## *MoO(CH3)Cl2 + *H → *MoOCl2 + *CH4 on Mo(110)
harmonic transition-state theory on RPBE//rev-vdW-DF2 results
remark: a bond is so stretched that an adsorbate may be little more than its pieces; a lower path, on which other bonds change too, may exist; the barrier may be far too high, as the path may not begin at the reactant's lowest pose; further bonds break past the saddle
log10 of the forward rate constant in s⁻¹ (200 °C, per site at unit coverages): -5.0
log10 of the forward rate constant in s⁻¹ (300 °C, per site at unit coverages): -1.9
log10 of the forward rate constant in s⁻¹ (400 °C, per site at unit coverages): 0.4

## clean Si(001)-2×1, reaction SiH2Cl2(g) → SiHCl2* + H* (dissociative adsorption; SiHCl2 goes to the Si atom and H to the Ga atom) at the two atoms of one dimer (bare Si and bare Ga), 2.36 nm² cell
transition-state theory on rev-vdW-DF2//r²SCAN+rVV10 results
remark: r2SCAN+rVV10 missed its lab check on barriers
log10 of the rate of crossing the barrier in s⁻¹ (from the gas at 1 Torr, per free site, 400 °C): -0.8
log10 of the rate of crossing the barrier in s⁻¹ (from the gas at 1 Torr, per free site, 600 °C): -0.3
log10 of the rate of crossing the barrier in s⁻¹ (from the gas at 1 Torr, per free site, 800 °C): 0.1
log10 of the rate of crossing the barrier in s⁻¹ (from the gas at 1 Torr, per free site, 1000 °C): 0.4
log10 of the rate constant of crossing the barrier in s⁻¹ (from the adsorbed state, 400 °C): 6.9
log10 of the rate constant of crossing the barrier in s⁻¹ (from the adsorbed state, 600 °C): 8.0